{"formula": "Sn2SiS4", "sg": "P2_1/c", "case": "Au-for-Sn substitution (Au_{Sn}) (3-fold site), 1/8 substitution", "xc": "LDA", "net μ_spin per cell [μB]": 0.969, "maximum site-projected spin moment [μB]": 0.226}
{"formula": "SnHfS3Se", "sg": "Cm", "case": "nanosheet, 2-layer stack", "xc": "PBE", "remark": "doubtful", "conduction band minimum below the vacuum level [eV]": 6.41}
{"formula": "ordered ZnS0.8Se0.2", "sg": "R3m", "case": "Cl-for-S substitution (Cl_{S}) (site 2 of 4), 25% Cl-doped", "xc": "PBE+D3", "remark": "doubtful", "net μ_spin per cell [μB]": 0.141, "maximum site-projected spin moment [μB]": 0.026}
{"formula": "LiMg6MnO8", "sg": "P4/mmm", "xc": "r2SCAN", "DOS near E_F (about ±0.4 eV) [states/eV per atom]": 0.032, "electron spin polarization in an energy window around E_F [%]": 99.88, "maximum site-projected spin moment [μB]": 3.315}